compound & symmetry & case & functional & result \\
\hline
I6O18TiTl2 & R-3 & absolute temperature 300 K & r2SCAN & κ_lat 0.98 W m⁻¹ K⁻¹; kL (no isotope scattering) 0.98 W m⁻¹ K⁻¹; κph with boundary scattering for 100 nm grains 0.87 W m⁻¹ K⁻¹; thermal diffusivity due to phonons 0.48 mm²/s; CV per unit volume 2.04 MJ/(m³ K); mode-heat-capacity-weighted average anharmonic linewidth as a percentage of frequency 4.0 \\
CoGaV3Se8 & R3m & - & r2SCAN & rms atomic displacement of cobalt per Cartesian direction at 0 K 0.044 Å; rms atomic displacement of gallium per Cartesian direction at 0 K 0.041 Å; rms atomic displacement of vanadium per Cartesian direction at 0 K 0.042 Å; rms atomic displacement of selenium per Cartesian direction at 0 K 0.041 Å \\
ZnIn2Se4 & P-42m & at 600 K & r2SCAN+rVV10 & frequency at 50% cumulative lattice thermal conductivity for 100 nm grains 43 cm^-1; frequency at 90% cumulative lattice thermal conductivity for 100 nm grains 80 cm^-1 \\
Ga4MgMnSe8 & C2 & absolute temperature 300 K & r2SCAN+rVV10 & cubic anharmonic force as a percentage of the harmonic force at classical thermal displacements 18; percentage of the inverse lifetime of heat-carrying phonons due to four-phonon collisions 9; percentage of lattice thermal conductivity from wave-like tunnelling 2 \\